DFT results

[r²SCAN+rVV10] MoF6 adsorbed on aminated monoclinic HfO2(001), with 3.8 bridging NH2 and 3.8 bridging OH per nm², coverage 0.95 per nm², intact (remark: not checked against measurements; the surface is metastable, as it has a lower form; at best metastable, as a reacted form is lower in r2SCAN+rVV10): adsorption energy, negative when adsorption is favourable = -1.45 eV